Calculated properties

WC gives Hf2PtNiSi4 (space group Pm) (+1.5% biaxial strain in the (001) plane) a density of states within about 0.2 eV of the Fermi level of 0.303 states/eV per atom.
r²SCAN gives Mn2IrRu2PtAl2 (space group P-4m2, no. 115) (lattice fixed to that of Mn2IrCo2PtAl2) a density of states within about 0.2 eV of the Fermi level of 0.574 states/eV per atom, a spin polarisation near the Fermi level of 90.11 %, a shear modulus (Hill average) of 137.0 GPa, a Young's modulus (Hill average) of 352.4 GPa, an elastic constant C11 of 483.4 GPa and an elastic constant C12 of 130.4 GPa.
r²SCAN gives In5N2Sb3 (space group Imm2, no. 44) a density of states within about 0.2 eV of the Fermi level of 0.247 states/eV per atom.
rev-vdW-DF2 predicts that LaCdIn5 (space group P4/mmm) (remark: doubtful) has a density of states within about 0.2 eV of the Fermi level of 0.387 states/eV per atom.
r²SCAN gives BeHg3STe3 (space group R3m, no. 160) a density of states within about 0.2 eV of the Fermi level of 0.044 states/eV per atom.
r²SCAN gives the Mn-Rh-Ni-Al compound MnRhNiAl (space group Pmmm, no. 47) (lattice fixed to that of MnRhNiGa) a density of states within about 0.2 eV of the Fermi level of 0.320 states/eV per atom, a mean Fermi velocity of 5.063 10⁵ m/s, a spin polarisation near the Fermi level of 9.12 %, a largest spin moment on one atom of 3.862 μB and an orbital moment of the most magnetic element of 0.009 μB.
BLYP gives the Ir-Au compound IrAu5 (space group C2/m, no. 12) a density of states within about 0.2 eV of the Fermi level of 0.590 states/eV per atom, a spin polarisation near the Fermi level of -8.34 % and a largest spin moment on one atom of 0.372 μB.
r²SCAN predicts that FePt4Ni4 (space group I4/mmm) (-2.4% uniaxial strain along [100]) has a density of states within about 0.2 eV of the Fermi level of 0.599 states/eV per atom, a spin polarisation near the Fermi level of -49.15 % and a largest spin moment on one atom of 3.270 μB.
r²SCAN-L gives HfCoNiSi3 (space group R3m) (+0.5% biaxial strain in the (0001) plane) a density of states within about 0.2 eV of the Fermi level of 0.335 states/eV per atom.
HSE gives gadolinium oxide (GdO2) (space group Fm-3m, no. 225) a density of states within about 0.2 eV of the Fermi level of 0.606 states/eV per atom, a spin polarisation near the Fermi level of 100 %, a largest spin moment on one atom of 6.939 μB and an energy relative to the C2/m structure of 442.9 meV/atom.
vdW-DF2 gives ZnRhTe (space group F-43m) (remark: doubtful: the k-mesh, or the interpolation on it, may be too coarse) a density of states within about 0.2 eV of the Fermi level of 0.627 states/eV per atom.
rSCAN predicts that TaFeGa5 (space group P4/mmm) (remark: doubtful: the k-mesh, or the interpolation on it, may be too coarse) has a density of states within about 0.2 eV of the Fermi level of 0.469 states/eV per atom.
r²SCAN predicts that CaAl2Sb (space group P4/mmm) (on the lattice of CaIn2Sb) has a density of states within about 0.2 eV of the Fermi level of 0.445 states/eV per atom.
r²SCAN predicts that the Mg-Ni-Cu compound Mg2NiCu (space group Fm-3m, no. 225) has a density of states within about 0.2 eV of the Fermi level of 0.412 states/eV per atom, a mean Fermi velocity of 7.965 10⁵ m/s, a shear modulus (Hill average) of 40.17 GPa, a Young's modulus (Hill average) of 104.4 GPa, an elastic constant C11 of 108.3 GPa and an elastic constant C12 of 75.82 GPa.
vdW-DF2 predicts that the Mo-Ag compound MoAg4 (space group I4/m, no. 87) (lattice fixed to that of MoPd4) has a density of states within about 0.2 eV of the Fermi level of 1.158 states/eV per atom.
SG4 predicts that B19 TiPt (space group Pmma) has a density of states within about 0.2 eV of the Fermi level of 0.984 states/eV per atom and a mean Fermi velocity of 3.344 10⁵ m/s.